Calculated properties

| Crystal | Space group | Case | Functional | Remark | Result | lab value |
|---|---|---|---|---|---|---|
| FeNiPtTi | P4mm | same cell size and shape as MnFePtNi | WC | - | D(E) averaged from about 0.2 eV below to about 0.2 eV above EF 1.182 states/eV per atom; Fermi-surface average of vF 2.380 10⁵ m/s; spin polarization ratio near the Fermi energy -58.96 %; maximum site-projected spin moment 2.819 Bohr magnetons | - |
| manganese telluride (MnTe) | P4_2/mnm | - | DFT (PBEsol) | not the ground state | D(E) averaged from about 0.2 eV below to about 0.2 eV above EF 0.520 states/eV per atom; spin polarization ratio near the Fermi energy -56.61 %; maximum site-projected spin moment 4.273 Bohr magnetons | MnTe (NiAs type, P63/mmc): ordered moment = 5 μB (for Mn) |
| Ag2LuMg | P4/mmm | - | optB88-vdW | - | D(E) averaged from about 0.2 eV below to about 0.2 eV above EF 0.528 states/eV per atom; Fermi-surface average of vF 6.331 10⁵ m/s | - |
| LiMgPtBi | F-43m | on the lattice of LiMgPtSb | hybrid DFT (HSE06) | - | D(E) averaged from about 0.2 eV below to about 0.2 eV above EF 0.117 states/eV per atom; isotropic shear modulus μ (Hill approximation) 30.98 GPa; Young's modulus E in the Hill approximation 85.35 GPa; elastic stiffness c11 135.0 GPa; elastic stiffness c12 106.8 GPa; elastic stiffness c44 52.04 GPa | - |
| Hf2PPd | Cmcm | - | DFT (r2SCAN) | - | D(E) averaged from about 0.2 eV below to about 0.2 eV above EF 0.577 states/eV per atom | - |
| Co2Mg2Sn | P4/mbm | - | DFT (r2SCAN) | - | D(E) averaged from about 0.2 eV below to about 0.2 eV above EF 0.703 states/eV per atom; spin polarization ratio near the Fermi energy -49.82 %; maximum site-projected spin moment 1.408 Bohr magnetons | - |
| Fe2MgMnN | P4/mmm | +2% isotropic strain within the (001) plane | LDA+SOC | - | D(E) averaged from about 0.2 eV below to about 0.2 eV above EF 0.929 states/eV per atom; maximum site-projected spin moment 1.349 Bohr magnetons; maximum absolute site-resolved orbital moment m_orb 0.035 Bohr magnetons | - |
| ordered AlTe0.5S0.5 | P4/mmm | - | DFT (PBEsol) | - | D(E) averaged from about 0.2 eV below to about 0.2 eV above EF 0.353 states/eV per atom; Fermi-surface average of vF 8.424 10⁵ m/s | - |
| ScCr4C4 | I4/m | - | DFT (PBEsol) | - | D(E) averaged from about 0.2 eV below to about 0.2 eV above EF 0.759 states/eV per atom | - |
| Ru2YZn3 | P6/mmm | - | DFT (r2SCAN) | - | D(E) averaged from about 0.2 eV below to about 0.2 eV above EF 0.699 states/eV per atom; isotropic shear modulus μ (Hill approximation) 47.86 GPa; Young's modulus E in the Hill approximation 128.6 GPa; elastic stiffness c11 176.5 GPa; elastic stiffness c12 114.0 GPa; elastic stiffness c13 98.24 GPa | - |
| FeNi5 | C2/m | - | DFT (PBEsol) | - | D(E) averaged from about 0.2 eV below to about 0.2 eV above EF 1.059 states/eV per atom; spin polarization ratio near the Fermi energy -69.00 %; maximum site-projected spin moment 2.643 Bohr magnetons | - |
| ordered ZnGa0.5Al0.5 | C2/m | - | hybrid DFT (HSE06) | doubtful: it relaxed to a cell whose proportions differ from the given one's by over 8% | D(E) averaged from about 0.2 eV below to about 0.2 eV above EF 0.282 states/eV per atom; Fermi-surface average of vF 14.54 10⁵ m/s | - |